| crystal | space group | case | theory | net magnetization [μ_B/atom] |
|---|---|---|---|---|
| CuIrMn₂ | C2/m, monoclinic | - | PBE | 0.00 |
| Co₂MnPd | P4mm, tetragonal | uniaxial [110] strain of +3%, laterally clamped | PBE | 1.86 |
| MgO₈ScV₃ | Cc, monoclinic | - | PBE+U | 0.31 |
| NbO₄V | Pmn2₁, orthorhombic | ε_[010] = +1.5%, uniaxial | PBE | 0.33 |
| CuFI₂V | P2/m, monoclinic | - | HSE03 | 0.00 |
| BiCoO2S | Pmm2 | at 3 GPa | optB88-vdW | 0.00 |
| FeMn | Pm-3m, cubic | - | MS2 | 1.55 |
| Co₂Fe₃Mn | P-3m1, trigonal | - | PBEsol | 2.07 |